RPBE//r2SCAN+rVV10 gives the etch step (*NH)(*O)SiF2 + HF(g) + HF(g) → (*NH)SiF3 + *OH + HF(g) (HF breaking the Si-O back bond, with a second HF as the proton's relay; once the site has reacted with 1 HF) on amorphous Si2N2O with 1.7 NH2, 3.4 OH and 3.4 NH per nm² (at the Si that starts bonded to F at 1.58, F at 1.60, O at 1.62 and N at 1.68 Å, whose 1.62 Å bond breaks, 1.18 nm² cell) (remark: r2SCAN+rVV10 missed its lab check on barriers; a higher saddle may lie on the way; its edge-sharing tetrahedra may be unusually reactive; one patch of a glass that a learned potential made; one site of one small amorphous model; the saddle covers only a later part of the step; the surface is metastable, as it has a lower form) a transition state energy ETS referenced to the free reactants of 0.90 eV. HSE06-D3(BJ)//r2SCAN+rVV10 predicts that the reaction O-H* + BCl3 → O-BCl2* + HCl (first ligand exchange) on hydroxylated m-HfO₂(-111) surface with 2.3 nm⁻² terminal and 2.3 nm⁻² bridging OH (cell area 1.31 nm²) (remark: r2SCAN+rVV10 missed its lab check on barriers; a higher saddle may lie on the way; the saddle may be that of another motion) has a transition state energy ETS referenced to the non-interacting reactants of -1.63 eV and an Ea,rev from an intermediate of 0.36 eV. PBE0-D3(BJ) on r2SCAN+rVV10 geometries gives the reaction Ti-O + HCl → Ti-Cl + H-O of one molecule with one Ti-O bond in TiO₂ (amorphous) (single 1.92 Å bond picked for low TS energy, attacked Ti 5-fold coordinated by O, leaving O 3-fold coordinated by Ti with its other bonds at 101° and 131° to this one) (remark: barely checked against measurements; a learned potential made the glass; probably about 0.2 eV too low, to judge by coupled cluster on molecules; the search is unsure in glasses with a metal; the attacked bond doesn't fully break) a transition state energy ETS (referenced to the free gas and pristine glass) of 0.30 eV. PBE0-D3(BJ) on r2SCAN+rVV10 geometries gives the reaction Zn-O + H2 → Zn-H + H-O of one molecule with one Zn-O bond in Zn₂SiO₄ (amorphous) (one Zn–O bond (3.4 Å, chosen for a low saddle-point energy), Zn under attack 3-fold coordinated by O, leaving O shared by 1 Si and 1 Zn at 107° and 120° to the bond) (remark: barely checked against measurements; a learned potential made the glass; other bonds change too; probably about 0.2 eV too low, to judge by coupled cluster on molecules; the search is unsure in glasses with a metal; reducing the cations instead may be far more favourable; the attacked bond doesn't fully break; counted from a lower form of the glass) a transition state energy ETS (referenced to the free gas and pristine glass) of -0.01 eV.